Computed values

We ran r2SCAN on HSE06 geometries on cobalt incorporated on the silicon sublattice in 4H-SiC (P63mc) (polytype: 4H, defect charge: 0, total spin: 1/2, Si site: hexagonal, approx. defect point group: Cs) (remark: may be spin-contaminated) and found that its net spin on all the C atoms is 0.05 electrons, its net spin on all the Co atoms is 0.86 electrons and its net spin on all the Si atoms is 0.09 electrons.